trigonal GaYN2 in P3m1, trigonal by DFT-PBE (remark: without LO-TO splitting) → ω_max(Γ) 606 cm-1
tetragonal Cd2SeTe in P-4m2, tetragonal, +3% biaxial strain in the (001) plane, other dimensions held by PET-MAD-S 1.6 (machine-learned potential) (remark: without LO-TO splitting) → ω_max(Γ) 141 cm-1